| Crystal | Symmetry | Case | Functional | Remark | Result | lab value |
|---|---|---|---|---|---|---|
| silver chloride(110) | #136 | d_slab = 7.5 Å | HISS | doubtful: the cells may differ in a second way, such as a distortion that only some of them made, so their differences needn't come from the stated change | calculated smallest direct gap 4.046 eV | bulk AgCl (phase not stated): smallest direct gap = 5.46 eV (4.2 K, exciton peak plus binding energy, optical absorption) |
| MgLaAg | #157 | Cd_Ag center (next to 3 La and 6 Mg), 1 of 9 replaced | AM05 | - | density of states within about 0.4 eV of the Fermi level 0.952 states/eV per atom | - |
| V5BGe3 | #193 | Al_B center, 1 of 4 replaced | LDA | - | density of states within about 0.4 eV of the Fermi level 0.770 states/eV per atom | - |
| MgLa2YO | #123 | La_Mg^0 center, 40-atom supercell | PBEsol | - | density of states within about 0.4 eV of the Fermi level 0.854 states/eV per atom | - |
| VIr3 | #194 | - | MS-B86bl | doubtful: it includes the strain energy of another functional's geometry | formation energy -0.55 eV per atom | - |
| Hf3RhCo2Al3 | #157 | Va_Al^0 center, 27-atom supercell | HSE06 | - | density of states within about 0.4 eV of the Fermi level 0.429 states/eV per atom | - |
| Cu2ZnSiS3Se | #8 | - | PBEsol | - | transverse speed of sound in a polycrystal 2.806 km/s; elastic Debye temperature 355.2 K | - |
| NbW4S8Se2 | #8 | freestanding sheet, 1-layer slab | rVV10 | - | work function 5.72 eV | - |